{"formula": "orthorhombic Pt₂RhW", "sg": "No. 59", "xc": "r²SCAN", "real dielectric function ε1(633 nm)": 18, "Im(ε) at 633 nm": 44}
{"formula": "tetragonal In₅CoZr", "sg": "No. 123", "xc": "r²SCAN", "E_f [eV atom⁻¹]": -0.17}